crystal; symmetry; theory; remark; calculated band-gap energy [eV]
Ti2ClF5; Amm2; hybrid DFT (HSE06); -; 2.79
rhombohedral Rb₂SmScSe₄; No. 166; hybrid DFT (HSE06); 4f levels left out; 2.42
trigonal LaGeCl₇; No. 147; HSEsol; -; 5.98
KFe4O7; P312; DFT (r2SCAN); -; 0.00